Calculations on Ba₄TeI₄(001) [C2/m] (slab thickness = 10.3 Å) with HISS+SOC yield a computed band-gap energy of 0.00 eV.